DFT results

- scandium indium nitride (Sc2InN3) [Pmmm], neutral vacancy on the In sublattice, calculated in a cell of 24 atoms: DFT (r2SCAN) avg. 1NN radial relaxation around the defect (+ outward, − inward) 0.105 Å, largest displacement magnitude among host-lattice atoms 0.125 Å
- Ta-V-Mn compound TaVMn [Imma], neutral vacancy on the Mn sublattice, calculated in a cell of 36 atoms: DFT (r2SCAN) avg. 1NN radial relaxation around the defect (+ outward, − inward) -0.088 Å, largest displacement magnitude among host-lattice atoms 0.107 Å